## As1 Ge1 Rh2 in No. 31, (101) facet, slab: large
BEEF-vdW, on RPBE's structures results
ΔE_ads of H* (DFT, BEEF-vdW): -0.08 eV
ΔE_ads of S* (DFT, BEEF-vdW): -0.51 eV
difference in adsorption energies ΔE_ads(H) − ΔE_ads(S) at the BEEF-vdW level: 0.43 eV

## Bi1 Ga16 Y7 in No. 191
r2SCAN results
ΔH_f: -0.63 eV per atom

## Al1 Co1 Ge1 O5 in No. 2
TASK results
calculated TASK lowest direct band gap minus fundamental band gap: 0.10 eV

## calcium peroxide in No. 136
r2SCAN results
ΔH_f: -2.02 eV per atom
observed: CaO2 (tetragonal, I4/mmm): formation enthalpy = -659 kJ/mol, or -2.28 eV/atom